α-cristobalite SiO2(101) with 4.9 single silanols per nm², etch step (*NH)SiF(CH3)2 + HCl(g) → *NH2 + SiClF(CH3)2(g) (HCl breaking the last Si-N back bond), 1.63 nm² cell by transition-state theory on r²SCAN+rVV10 (remark: this method missed its lab check on barriers; a higher saddle may lie on the way; the saddle covers only a later part of the step) => log10 of the rate of crossing the barrier in s⁻¹ (from the gas at 1 Torr, per free site, 25 °C) -2.4, log10 of the rate of crossing the barrier in s⁻¹ (from the gas at 1 Torr, per free site, 250 °C) -0.6, log10 of the rate of crossing the barrier in s⁻¹ (from the gas at 1 Torr, per free site, 600 °C) 0.5, log10 of the rate constant of crossing the barrier in s⁻¹ (from the adsorbed state, 25 °C) -1.2, log10 of the rate constant of crossing the barrier in s⁻¹ (from the adsorbed state, 250 °C) 4.4, log10 of the rate constant of crossing the barrier in s⁻¹ (from the adsorbed state, 600 °C) 7.5